First-principles data

hybrid DFT (HSE06) run on Ni2AgAl3 (P4/mmm) finished: calculated band gap = 0.00 eV
DFT (r2SCAN) run on CdInBiSe (R3m) finished: calculated band gap = 0.00 eV